Calculated properties

formula	case	theory	remark	result
atomic Br adsorbed on Al-terminated D023-ZrAl3(110)	-	rev-vdW-DF2	-	zero-point energy change on adsorption (ΔZPE) 0.02 eV; q_Bader(ads) -0.82 e; work function change upon adsorption at one adsorbate per 1.47 nm² 0.10 eV; highest harmonic vibrational frequency of the adsorbate 144 1/cm
CH3Cl adsorbed on the Al/Ru termination of RuAl(110)	-	rev-vdW-DF2	-	zero-point energy change on adsorption (ΔZPE) 0.02 eV; q_Bader(ads) 0.00 e; work function change upon adsorption at one adsorbate per 1.01 nm² -0.69 eV; highest harmonic vibrational frequency of the adsorbate 3079 1/cm
SiBr2I2 adsorbed on Si-terminated ZrSi2(021) (axes c < a < b)	-	rev-vdW-DF2	some starts fell apart, so it may be short-lived	zero-point energy change on adsorption (ΔZPE) 0 eV; q_Bader(ads) -0.28 e; work function change upon adsorption at one adsorbate per 0.92 nm² 0.10 eV; highest harmonic vibrational frequency of the adsorbate 421 1/cm
Rh(acac)(cod) adsorbed on Rh(211)	acac: acetylacetonate, cod: 1,5-cyclooctadiene	rev-vdW-DF2	-	zero-point energy change on adsorption (ΔZPE) -0.16 eV; q_Bader(ads) -0.49 e; work function change upon adsorption at one adsorbate per 1.78 nm² -0.89 eV
CH3N(CH3)CH2CH2NCH2 adsorbed on Co/Si-terminated CoSi2(110)	-	rev-vdW-DF2	-	zero-point energy change on adsorption (ΔZPE) 0.1 eV; q_Bader(ads) -1.24 e; work function change upon adsorption at one adsorbate per 1.21 nm² -1.13 eV; highest harmonic vibrational frequency of the adsorbate 3044 1/cm
AlCl on the Al-terminated (10-11) surface of Ni2Al3	-	rev-vdW-DF2	-	zero-point energy change on adsorption (ΔZPE) 0.04 eV; q_Bader(ads) -0.21 e; work function change upon adsorption at one adsorbate per 1.21 nm² 0.89 eV; highest harmonic vibrational frequency of the adsorbate 502 1/cm
CH3C(CH2)NH2 adsorbed on Al/Cu-terminated θ-CuAl2(101)	-	rev-vdW-DF2	-	zero-point energy change on adsorption (ΔZPE) 0.04 eV; q_Bader(ads) -0.07 e; work function change upon adsorption at one adsorbate per 1.41 nm² -0.81 eV; highest harmonic vibrational frequency of the adsorbate 3463 1/cm